First-principles data

| formula | system | theory | smallest bond length d(Ga–As) [Å] | length of the longest gallium–arsenic bond [Å] | bond length between surface Ga and adsorbate Cl [Å] |
|---|---|---|---|---|---|
| clean GaAs(110) surface | surface Ga atom (bonded to 3 As, and to Cl of the adsorbate; 0.4 Å below the adsorbate-free surface's top heavy atom) beside intact adsorbed AlMe2Cl, coverage 0.74 per nm² | r2SCAN+rVV10 | 2.44 | 2.45 | 2.45 |